Computed values

crystal; case; theory; remark; Mo 3d5/2 core-level binding energy (CLBE, Fermi-level reference, aligned to one measured peak) [eV]; Mo 3d5/2 BE shift from the substrate signal [eV]
uncovered (110) face of molybdenum; "surface Mo atom (bonded to 10 Mo, and to 2 Cl of the adsorbate; 0.1 Å above the adsorbate-free surface's top heavy atom) beside reacted GaCl3 (split into Ga (on Mo) and 3 × Cl (on Mo)), surface coverage 0.89 nm⁻²"; PBEsol ΔSCF on r2SCAN+rVV10 geometries; "its lab check passed, but had no case like this; other products may be lower"; 227.84; -0.05